Crystal  Case  Method  Remark  Log10 of the net rate per site in s⁻¹, ignoring competing reactions (150 °C)  Log10 of the net rate per site in s⁻¹, ignoring competing reactions (250 °C)  Log10 of the net rate per site in s⁻¹, ignoring competing reactions (350 °C)  Log10 of the net rate per site in s⁻¹, ignoring competing reactions (450 °C)
amorphous SiO2 with 4.1 OH per nm², carrying the product of O-H* + Ru(C6H6)(chd) → O-Ru(C6H6)(chd·H)*  reaction Ru(C6H6)(chd·H)* + H2 → RuH(C6H6)(chd·H)* + H* (with that H on an atom that held the fragment, and then RuC12H16 leaves to the gas), 1.45 nm² cell, gas at 10 Pa  transition-state theory on ωB97M-V//r²SCAN+rVV10  not checked against measurements; a lower path may exist; an upper limit; one patch of a glass that a learned potential made; the precursor's own reaction is doubtful; the reference surface relaxed to a lower form; the slab has a lower form; with estimated vibrations  -6.2  -3.6  -2.2  -1.3